Relaxed structures from a DFT study of NO adsorbed on amorphous HfO2 with 6.7 F per nm²

They can include metastable forms and reference structures, such as a clean host or a free molecule. Learned potentials proposed many of the starting structures, and made any amorphous part.

A slab (F8H6Hf28NO56, net moment 1 μB), relaxed in r2SCAN+rVV10 with the first 49 atoms held:
99
Lattice="11.0452 0 0 -0.3012 10.8186 0 0 0 30" pbc="T T F"
H 3.936 6.808 5
O 4.146 7.473 5.655
H 0.503 1.544 6.021
H 2.618 3.776 6.006
O 1.034 0.885 6.479
O 1.971 3.436 6.627
H 6.892 8.544 6.691
O 1.544 9.102 6.869
O 9.528 8.735 7.066
Hf 3.057 7.979 7.209
H 4.377 10.627 7.22
O 2.018 6.307 7.3
O 4.565 9.685 7.311
O 6.901 8.257 7.61
Hf -0.088 9.996 7.559
O 10.165 4.413 7.75
Hf 2.333 1.742 7.914
O 4.261 1.958 7.916
Hf 1.026 4.792 7.981
H 6.879 6.044 7.958
O 9.872 0.572 8.287
O 6.962 5.309 8.578
O 7.571 2.533 8.751
Hf 8.725 8.243 8.782
O 1.72 0.124 8.932
Hf 5.617 9.168 9.042
O 1.548 3.061 9.13
Hf 8.717 4.309 9.109
O 3.958 7.954 9.117
Hf 5.618 2.347 9.356
O 9.403 6.454 9.389
O 10.53 9.066 9.431
O 5.564 0.263 9.567
Hf 8.797 1.012 9.78
O 7.66 9.826 9.836
O 0.983 5.385 9.872
O 5.046 4.194 9.951
O 6.887 7.56 9.973
O 9.74 2.813 10.215
Hf 6.206 5.764 10.69
O 1.466 8.172 10.661
Hf 0.733 10.249 10.7
Hf -0.152 6.857 10.828
Hf 0.517 3.438 10.92
O 7.726 4.499 10.956
O 4.279 2.079 11.061
O 6.846 1.814 11.203
Hf 3.387 7.977 11.179
O 5.192 9.052 11.168
O 9.949 0.184 11.266
O 0.978 1.498 11.353
O 4.183 6.147 11.362
O 10.296 5.043 11.612
O 2.775 10.198 11.583
Hf 5.153 0.317 11.651
Hf 7.391 8.706 11.738
Hf 4.036 3.96 11.815
O 9.408 8.12 11.817
O 2.049 4.1 12.184
O 6.866 6.837 12.387
O 6.701 10.457 12.507
Hf 7.389 3.174 12.613
O 5.777 4.392 12.657
O 0.417 9.898 12.73
O 0.402 6.856 12.931
Hf 10.738 1.066 12.997
O -0.043 3.147 13.25
O 2.97 8.095 13.232
O 8.805 1.779 13.329
O 3.792 2.739 13.546
O 4.45 0.124 13.562
Hf 10.298 5.13 13.596
O 8.309 4.738 13.758
Hf 10.131 8.617 13.769
Hf 2.229 10.114 13.758
O 7.87 8.674 13.915
O 1.535 1.185 14.032
O 6.427 1.896 14.024
Hf 1.916 3.307 14.126
Hf 7.806 0.208 14.178
Hf 7.498 6.608 14.243
O 3.311 5.195 14.363
Hf 1.902 6.86 14.399
O 9.53 10.516 14.359
O 9.488 6.825 14.62
F 5.477 7.145 14.735
O 0.848 5.028 14.844
Hf 4.643 1.619 14.924
O 0.952 8.616 14.865
F 3.333 0.006 15.637
F 6.524 0.043 15.727
F 5.233 3.589 15.705
Hf 4.633 5.537 15.759
F 2.861 2.681 15.875
F 6.78 5.62 15.935
F 3.172 7.08 16.051
N 4.938 1.535 17.428
F 4.224 5.263 17.594
O 4.178 1.291 18.236

A slab (F8H6Hf28NO56, net moment 1 μB), relaxed in r2SCAN+rVV10 with the first 49 atoms held:
99
Lattice="11.0452 0 0 -0.3012 10.8186 0 0 0 30" pbc="T T F"
H 3.936 6.808 5
O 4.146 7.473 5.655
H 0.503 1.544 6.021
H 2.618 3.776 6.006
O 1.034 0.885 6.479
O 1.971 3.436 6.627
H 6.892 8.544 6.691
O 1.544 9.102 6.869
O 9.528 8.735 7.066
Hf 3.057 7.979 7.209
H 4.377 10.627 7.22
O 2.018 6.307 7.3
O 4.565 9.685 7.311
O 6.901 8.257 7.61
Hf -0.088 9.996 7.559
O 10.165 4.413 7.75
Hf 2.333 1.742 7.914
O 4.261 1.958 7.916
Hf 1.026 4.792 7.981
H 6.879 6.044 7.958
O 9.872 0.572 8.287
O 6.962 5.309 8.578
O 7.571 2.533 8.751
Hf 8.725 8.243 8.782
O 1.72 0.124 8.932
Hf 5.617 9.168 9.042
O 1.548 3.061 9.13
Hf 8.717 4.309 9.109
O 3.958 7.954 9.117
Hf 5.618 2.347 9.356
O 9.403 6.454 9.389
O 10.53 9.066 9.431
O 5.564 0.263 9.567
Hf 8.797 1.012 9.78
O 7.66 9.826 9.836
O 0.983 5.385 9.872
O 5.046 4.194 9.951
O 6.887 7.56 9.973
O 9.74 2.813 10.215
Hf 6.206 5.764 10.69
O 1.466 8.172 10.661
Hf 0.733 10.249 10.7
Hf -0.152 6.857 10.828
Hf 0.517 3.438 10.92
O 7.726 4.499 10.956
O 4.279 2.079 11.061
O 6.846 1.814 11.203
Hf 3.387 7.977 11.179
O 5.192 9.052 11.168
O 9.94 0.185 11.272
O 0.977 1.489 11.352
O 4.182 6.146 11.364
O 10.287 5.047 11.6
O 2.769 10.19 11.587
Hf 5.167 0.326 11.652
Hf 7.391 8.703 11.742
Hf 4.029 3.957 11.819
O 9.405 8.122 11.822
O 2.047 4.098 12.199
O 6.867 6.834 12.386
O 6.71 10.458 12.512
Hf 7.388 3.182 12.605
O 5.772 4.394 12.662
O 0.412 9.892 12.733
O 0.403 6.853 12.929
Hf 10.73 1.066 12.994
O -0.042 3.149 13.209
O 2.974 8.083 13.236
O 8.798 1.781 13.34
O 3.782 2.716 13.539
O 4.451 0.102 13.553
Hf 10.298 5.128 13.584
Hf 2.234 10.09 13.749
O 8.311 4.734 13.756
Hf 10.124 8.614 13.773
O 7.855 8.667 13.927
O 1.534 1.165 14.033
O 6.405 1.899 13.961
Hf 7.788 0.231 14.183
Hf 1.904 3.297 14.158
Hf 7.492 6.6 14.244
O 3.304 5.144 14.39
Hf 1.906 6.846 14.406
O 9.514 10.514 14.36
O 9.485 6.82 14.615
F 5.465 7.098 14.735
O 0.838 5.036 14.843
Hf 4.639 1.604 14.906
O 0.955 8.602 14.866
F 3.346 0.013 15.636
F 6.444 0.178 15.731
F 5.275 3.524 15.751
Hf 4.644 5.481 15.772
N 0.261 2.28 15.947
F 2.956 2.635 15.881
F 6.789 5.592 15.935
F 3.185 7.049 16.044
O 0.451 1.869 16.995
F 4.223 5.251 17.603

A slab (F8H6Hf28NO56, net moment 1 μB), relaxed in r2SCAN+rVV10 with the first 49 atoms held:
99
Lattice="11.0452 0 0 -0.3012 10.8186 0 0 0 30" pbc="T T F"
H 3.936 6.808 5
O 4.146 7.473 5.655
H 0.503 1.544 6.021
H 2.618 3.776 6.006
O 1.034 0.885 6.479
O 1.971 3.436 6.627
H 6.892 8.544 6.691
O 1.544 9.102 6.869
O 9.528 8.735 7.066
Hf 3.057 7.979 7.209
H 4.377 10.627 7.22
O 2.018 6.307 7.3
O 4.565 9.685 7.311
O 6.901 8.257 7.61
Hf -0.088 9.996 7.559
O 10.165 4.413 7.75
Hf 2.333 1.742 7.914
O 4.261 1.958 7.916
Hf 1.026 4.792 7.981
H 6.879 6.044 7.958
O 9.872 0.572 8.287
O 6.962 5.309 8.578
O 7.571 2.533 8.751
Hf 8.725 8.243 8.782
O 1.72 0.124 8.932
Hf 5.617 9.168 9.042
O 1.548 3.061 9.13
Hf 8.717 4.309 9.109
O 3.958 7.954 9.117
Hf 5.618 2.347 9.356
O 9.403 6.454 9.389
O 10.53 9.066 9.431
O 5.564 0.263 9.567
Hf 8.797 1.012 9.78
O 7.66 9.826 9.836
O 0.983 5.385 9.872
O 5.046 4.194 9.951
O 6.887 7.56 9.973
O 9.74 2.813 10.215
Hf 6.206 5.764 10.69
O 1.466 8.172 10.661
Hf 0.733 10.249 10.7
Hf -0.152 6.857 10.828
Hf 0.517 3.438 10.92
O 7.726 4.499 10.956
O 4.279 2.079 11.061
O 6.846 1.814 11.203
Hf 3.387 7.977 11.179
O 5.192 9.052 11.168
O 9.946 0.187 11.268
O 0.976 1.498 11.355
O 4.179 6.145 11.36
O 10.298 5.042 11.611
O 2.768 10.195 11.584
Hf 5.157 0.321 11.651
Hf 7.389 8.705 11.745
Hf 4.036 3.962 11.81
O 9.404 8.121 11.821
O 2.05 4.105 12.195
O 6.863 6.835 12.383
O 6.7 10.459 12.517
Hf 7.388 3.178 12.609
O 5.777 4.396 12.645
O 0.41 9.896 12.732
O 0.398 6.856 12.934
Hf 10.734 1.061 13
O 2.975 8.092 13.234
O 8.798 1.776 13.338
O -0.043 3.143 13.254
O 3.796 2.742 13.542
O 4.44 0.13 13.553
Hf 10.299 5.131 13.596
O 8.312 4.731 13.747
Hf 10.122 8.609 13.776
Hf 2.223 10.111 13.758
O 7.852 8.663 13.924
O 1.535 1.177 14.032
O 6.41 1.912 13.998
Hf 1.917 3.306 14.134
Hf 7.787 0.226 14.187
Hf 7.477 6.588 14.239
O 3.33 5.186 14.416
Hf 1.914 6.85 14.401
O 9.511 10.511 14.359
O 9.474 6.817 14.619
F 5.47 7.114 14.742
O 0.852 5.024 14.84
Hf 4.629 1.624 14.916
O 0.954 8.61 14.862
F 3.366 0.018 15.649
F 6.451 0.138 15.735
F 5.208 3.522 15.807
F 2.864 2.632 15.866
Hf 4.62 5.516 15.853
F 6.765 5.52 15.89
F 3.124 7.07 16.078
N 5.472 7.51 17.434
F 4.037 5.133 17.624
O 4.833 8.309 17.93
